Simulation summary

ordered Au$_{4}$Cu$_{3}$In$_{0.5}$Ga$_{0.5}$ (Cmmm, orthorhombic) was studied in SevenNet-l3i5 (machine-learned potential) (remark: doubtful: it relaxed to a cell whose proportions differ from the given one's by over 8%), where its isotropic aggregate V$_{S}$ equals 1.152 km s⁻¹ and its Debye temperature Θ$_{D}$ from the average sound velocity equals 155.1 K.

Within BEEF-vdW, UNI (P4/nmm, tetragonal) (remark: doubtful) is found to have an average DOS within approximately ±0.2 eV of the Fermi level of 1.312 states/eV per atom and a spin polarization ratio near the Fermi energy of 100 %.